DFT results

In2Te5(I)
functional: QSGW
calculated band gap: 1.52 eV